First-principles data

Cr2TiAsO8 (Imm2) | r2SCAN | calculated density 5.07 g/cm3 | energy relative to competing phases 10 meV atom⁻¹ | E_coh 5.37 eV/atom
cesium zinc palladium fluoride Cs2ZnPdF6 (I4/mmm) | r2SCAN+rVV10 | calculated density 5.46 g/cm3 | E_coh 3.79 eV/atom
copper chromium selenide Cu4CrSe4 (I-42m) | r2SCAN | maximum atomic magnetic moment μ_max 2.79 μ_B | magnetization 0.13 T | Fermi-level spin polarization magnitude 98 % | lowest energy among non-FM spin configurations, referenced to FM 85 meV per magnetic atom
rutile SnO2 | DD-r2SCANH with spin-orbit coupling | calculated band gap Eg 4.07 eV [lab value: band gap = 3.5 eV (n-type electrode)]
GeO2 (I41/amd) | HSE06 | calculated min. direct gap 5.22 eV | calculated density 5.62 g/cm3 | energy relative to competing phases 66 meV atom⁻¹ [lab value: GeO2 (rutile, P42/mnm): optical gap = 5.35 eV (direct-allowed transition); GeO2 (tetragonal, P42/mnm): density = 6.229 g/cm³]
cesium nickel chloride Cs5Ni2Cl9 (C2/m) | r2SCAN+U | calculated density 3.46 g/cm3
Co5Se4I2 (P-4m2) | r2SCAN+rVV10 | ΔEf -0.19 eV/atom
BaFe3TiO7 (P312) | r2SCAN+U | cell volume per atom 13.5 A^3/atom